First-principles data

| crystal | symmetry | system | expt. | method | remark | result |
|---|---|---|---|---|---|---|
| bare cubic TaN(100), distorted | - | surface Ta atom (bonded to 5 N, and to F and C of the adsorbate; 0.1 Å below the adsorbate-free surface's top heavy atom) beside reacted hexafluorobutadiene (split into C4F2 (on N and Ta) and 4 × F (on Ta)), coverage 0.65 per nm² | - | PBEsol ΔSCF on r2SCAN+rVV10 geometries | its lab check passed, but had no case like this; the thin slab distorts; the surface is metastable, as it has a lower form; the slab is probably too thin, so it may be 0.4 eV off; other products may be lower | XPS chemical shift of Ta 4f7/2 from the substrate component 0.84 eV |
| H-terminated Ge(110) (one H per surface Ge atom) | - | etch step (*Ge)(*GeH)GeF2 + HCl(g) → (*Ge)GeClF2 + *GeH2 (HCl breaking the Ge-Ge chain bond; once the site has reacted with 1 HF), periodic slab with a lateral area of 1.36 nm² | - | HSE06-D3(BJ)//r2SCAN+rVV10 | r2SCAN+rVV10 missed its lab check on barriers | reaction barrier measured from the adsorbed initial state 1.71 eV; ETS (relative to separated reactants) 1.41 eV; Ea (reverse) 1.02 eV |
| (Ca, Si)-codoped w-GaN with Ca on 4.17% and Si on 4.17% of cation sites | - | zero stress, one Ga44Ca2Si2N48 special quasirandom structure (SQS) | - | r2SCAN+rVV10 | - | mean Z*⊥(Ga), perpendicular to c 2.64 e; mean Born dynamical charge of Ga along [0001] or [001] (c axis) 2.77 e; mean Z*⊥(Ca), perpendicular to c 2.17 e; mean Born dynamical charge of Ca along [0001] or [001] (c axis) 2.30 e; mean Z*⊥(Si), perpendicular to c 3.14 e; mean Born dynamical charge of Si along [0001] or [001] (c axis) 3.20 e |
| an O vacancy with added 2 H near the interface of amorphous Al2O3 on amorphous In3GaZn2O8 | - | 0.4 Å into the amorphous Al2O3 from interface 2 | - | DFT (r2SCAN) | one site in one model; a nearby site is lower; a lower state of another sort isn't counted; includes a wider rearrangement of the stack; a lower structure may be missing; not checked against measurements | binding energy (positive if bound) relative to 2 separate atoms of interstitial H 5.8 Å into the amorphous Al2O3, Fermi level at the CBM of amorphous In3GaZn2O8 -0.48 eV |
| nitrogen–rhodium neutral-atom pair in isolation | - | spin-polarized (unrestricted), lowest state found | - | scalar-relativistic r2SCAN | - | ⟨S**2⟩ at r = 0.15 Å 2.02; ⟨S**2⟩ at r = 0.2 Å 2.00; ⟨S**2⟩ at r = 0.25 Å 2.00; ⟨S**2⟩ at r = 0.3 Å 2.00; ⟨S**2⟩ at r = 0.35 Å 2.01; ⟨S**2⟩ at r = 0.4 Å 2.04 |
| Al3Ta intermetallic | I4/mmm | (100)-oriented surface, axes: 3.8 × 3.8 × 8.6 Å | Al3Ta (phase not stated): work function 3 eV (1500 K, approximate) | RPBE//rev-vdW-DF2 | not checked against measurements | WF 4.25 eV |
| a-Si3N4 with an areal density of 4.3 per nm² for NH2 and 4.3 per nm² for NH | - | tetrakis(dimethylamido)hafnium adsorbed on a full inhibitor layer of CF3COOH (bound by CF3COOH + NH2* → C2O2F3* + NH3; 3.4 per nm²), lateral cell area: 1.16 nm² | - | r2SCAN+rVV10 | one patch of a glass that a learned potential made; the slab has a lower form | d_min(Hf_molecule–F_inhibitor) 3.19 Å; h(Hf) of the precursor above the uppermost heavy atom of the unperturbed layer 0.5 Å; Q_Bader(adsorbate) 0.14 e |
| gas-phase reaction In(OH)2 → In(OH) + OH | - | - | - | ωB97M-V//PBE0-D3(BJ) | not checked against measurements | enthalpy of bond dissociation at 298 K 172.7 kJ/mol; G(products) − G(reactants) at 298 K and 1 bar 133 kJ/mol; G(products) − G(reactants) at 500 K and 1 bar 106 kJ/mol; G(products) − G(reactants) at 700 K and 1 bar 79 kJ/mol |